monoclinic AlGa4InN6 [Cm] by DFT (PBEsol) → electron effective mass 0.17 m_0